DFT results

At the LAK on r2SCAN geometries level, an O atom (bonded to 2 In and 1 Zn; 2.96 Å from the defect) at an O vacancy (charge 0; the missing O was bonded to 2 In, 1 Ga and 1 Zn; nearest metals Zn at 1.5 Å, Ga at 1.6 Å, In at 2.7 Å, In at 2.7 Å and Zn at 3.2 Å) in amorphous In-Ga-Zn oxide (In:Ga:Zn = 2:1:2) (remark: such values missed their lab check; a learned potential made the glass) shows a nuclear quadrupole coupling constant C_Q of ¹⁷O of 5.56 MHz.

At the r2SCAN level, an O atom (of a hydroxyl; neighbours Ga at 1.86 Å (which has 4 O), Zn at 2.07 Å (5 O); H at 0.969 Å; 0.97 Å from the defect) at interstitial H (charge -1; as a hydroxyl; nearest metals Ga at 2.3 Å, Zn at 2.5 Å, Zn at 3.0 Å, In at 3.2 Å and Zn at 3.4 Å) in amorphous phase of In-Ga-Zn-O with 1:3:2 cation stoichiometry (remark: such values missed their lab check; a learned potential made the glass; metals trap two of the electrons, and in HSE06 such forms are almost never as stable as charge +1) shows a nuclear quadrupole coupling constant C_Q of ¹⁷O of 7.73 MHz and a quadrupole asymmetry parameter η of 0.78.

At the HSE06 on r2SCAN geometries level, an O atom (neighbours Zn at 1.89 Å (which has 4 O), Zn at 1.89 Å (4 O), Zn at 1.94 Å (4 O); 2.55 Å from the defect) at interstitial H (charge -1; as H on metal; nearest metals Zn at 1.6 Å, Zn at 1.7 Å, Zn at 2.4 Å, Zn at 2.4 Å and Zn at 3.0 Å) in amorphous Ga-Zn mixed oxide with a molar Ga-to-Zn ratio of 1:5 (remark: such values missed their lab check; a learned potential made the glass; usually not the lowest form at this charge) shows a nuclear quadrupole coupling constant C_Q of ¹⁷O of 4.69 MHz and a quadrupole asymmetry parameter η of 0.70.

At the r2SCAN level, an O atom (bonded to 3 In at 2.03 to 2.18 Å) in In$_{2}$O$_{3}$ in the amorphous state (defect-free, melt-quenched sample 5) (remark: such values missed their lab check; a learned potential made the glass) shows a nuclear quadrupole coupling constant C_Q of ¹⁷O of 4.37 MHz and a quadrupole asymmetry parameter η of 0.75.

According to r2SCAN, an O atom (bonded to 4 In at 2.12 to 2.39 Å) in amorphous In-Ga mixed oxide with a molar In-to-Ga ratio of 3:1 (defect-free, melt-quenched sample 5) (remark: such values missed their lab check; a learned potential made the glass) has a nuclear quadrupole coupling constant C_Q of ¹⁷O of 1.15 MHz and a quadrupole asymmetry parameter η of 0.56.

At the r2SCAN level, an O atom (bonded to 1 In, 1 Ga and 1 Zn; 2.64 Å from the defect) at an O vacancy holding one H (charge +1; as H on metal; the missing O was bonded to 1 In and 2 Ga; nearest metals Ga at 1.9 Å, In at 2.1 Å, Ga at 2.4 Å, Zn at 2.8 Å and In at 3.6 Å) in amorphous phase of In-Ga-Zn-O with 1:2:1 cation stoichiometry (remark: such values missed their lab check; a learned potential made the glass) shows a nuclear quadrupole coupling constant C_Q of ¹⁷O of 2.55 MHz and a quadrupole asymmetry parameter η of 0.86.

According to HSE06 on r2SCAN geometries, an O atom (bonded to 1 Ga and 2 Zn; 2.13 Å from the defect) at an O vacancy (charge +2; the missing O was bonded to 2 Ga and 2 Zn; nearest metals Zn at 2.1 Å, Ga at 2.5 Å, Zn at 2.5 Å, Ga at 3.3 Å and Ga at 3.3 Å) in amorphous phase of In-Ga-Zn-O with 1:3:6 cation stoichiometry (remark: such values missed their lab check; a learned potential made the glass; includes a lasting rearrangement of the glass) has a nuclear quadrupole coupling constant C_Q of ¹⁷O of -4.08 MHz.

According to HSE06 on r2SCAN geometries, an O atom (bonded to 1 In and 2 Zn at 1.93 to 2.05 Å) in amorphous phase of In-Ga-Zn-O with 2:1:3 cation stoichiometry (defect-free, melt-quenched sample 4) (remark: such values missed their lab check; a learned potential made the glass) has a nuclear quadrupole coupling constant C_Q of ¹⁷O of 5.22 MHz.

According to HSE06 on r2SCAN geometries, an O atom (bonded to 2 Ga at 1.79 to 1.80 Å) in amorphous In-Ga mixed oxide with a molar In-to-Ga ratio of 1:5 (defect-free, melt-quenched sample 3) (remark: such values missed their lab check; a learned potential made the glass) has a nuclear quadrupole coupling constant C_Q of ¹⁷O of -7.20 MHz.

According to LAK on r2SCAN geometries, an O atom (bonded to 4 Zn; 3.55 Å from the defect) at interstitial H (charge +1; as a hydroxyl; nearest metals Zn at 2.3 Å, Zn at 2.4 Å, Zn at 2.5 Å, Zn at 2.6 Å and Zn at 3.1 Å) in amorphous In-Zn mixed oxide with a molar In-to-Zn ratio of 1:5 (remark: such values missed their lab check; a learned potential made the glass) has a nuclear quadrupole coupling constant C_Q of ¹⁷O of -1.13 MHz.

According to LAK on r2SCAN geometries, an O atom (bonded to 3 Ga; 2.90 Å from the defect) at an O vacancy holding one H (charge +1; as H on metal; the missing O was bonded to 3 Ga; nearest metals Ga at 1.8 Å, Ga at 2.3 Å, Ga at 3.1 Å, Zn at 3.1 Å and Ga at 3.5 Å) in amorphous Ga-Zn mixed oxide with a molar Ga-to-Zn ratio of 5:1 (remark: such values missed their lab check; a learned potential made the glass) has a nuclear quadrupole coupling constant C_Q of ¹⁷O of 5.33 MHz.

At the HSE06 on r2SCAN geometries level, an O atom (bonded to 1 In and 2 Ga; to 2 In and 2 Ga without the defect; 3.89 Å from the defect) at an O vacancy (charge +2; the missing O was bonded to 3 Ga; nearest metals Ga at 2.2 Å, Ga at 2.2 Å, Ga at 2.8 Å, Ga at 2.9 Å and Ga at 3.5 Å) in amorphous In-Ga mixed oxide with a molar In-to-Ga ratio of 1:1 (remark: such values missed their lab check; a learned potential made the glass) shows a nuclear quadrupole coupling constant C_Q of ¹⁷O of 3.93 MHz.

According to r2SCAN, an O atom (bonded to 1 In, 1 Ga and 2 Zn; 2.93 Å from the defect) at an O vacancy with one H 2.5 Å away (charge -1; as H on metal; the missing O was bonded to 2 Ga and 1 Zn; the metals nearest to the vacant site are Ga at 1.4 Å, Zn at 1.6 Å, Ga at 2.9 Å, Ga at 3.4 Å and Zn at 3.4 Å) in amorphous phase of In-Ga-Zn-O with 2:3:1 cation stoichiometry (remark: such values missed their lab check; a learned potential made the glass; metals trap two of the electrons, and in HSE06 such forms are almost never as stable as charge +1) has a nuclear quadrupole coupling constant C_Q of ¹⁷O of 1.89 MHz and a quadrupole asymmetry parameter η of 0.64.

At the HSE06 on r2SCAN geometries level, an O atom (of a hydroxyl; neighbours Zn at 2.03 Å (which has 4 O), Zn at 2.12 Å (5 O), In at 2.14 Å (5 O); H at 0.995 Å; 1.0 Å from the defect) at interstitial H (charge +1; as a hydroxyl; nearest metals Zn at 2.4 Å, Zn at 2.4 Å, Zn at 2.4 Å, Zn at 2.6 Å and In at 2.7 Å) in amorphous In-Ga-Zn oxide (In:Ga:Zn = 1:1:4) (remark: such values missed their lab check; a learned potential made the glass; includes a lasting rearrangement of the glass) shows a nuclear quadrupole coupling constant C_Q of ¹⁷O of -4.62 MHz and a quadrupole asymmetry parameter η of 0.75.

According to HSE06 on r2SCAN geometries, an O atom (bonded to 1 Ga and 2 Zn; 3.06 Å from the defect) at interstitial H (charge -1; as H on metal; nearest metals Zn at 1.6 Å, Zn at 1.8 Å, Ga at 2.9 Å, Zn at 3.2 Å and Zn at 3.3 Å) in amorphous Ga-Zn oxide (Ga:Zn = 1:1) (remark: such values missed their lab check; a learned potential made the glass; usually not the lowest form at this charge) has a nuclear quadrupole coupling constant C_Q of ¹⁷O of 3.69 MHz.

At the HSE06 on r2SCAN geometries level, an O atom (bonded to 1 In and 2 Ga; 2.47 Å from the defect) at an O vacancy holding one H (charge +1; as H on metal; the missing O was bonded to 1 In and 3 Ga; nearest metals Ga at 1.9 Å, Ga at 2.1 Å, Ga at 2.5 Å, In at 2.5 Å and Ga at 3.2 Å) in amorphous In-Ga-Zn oxide (In:Ga:Zn = 1:4:1) (remark: such values missed their lab check; a learned potential made the glass) shows a nuclear quadrupole coupling constant C_Q of ¹⁷O of 5.76 MHz.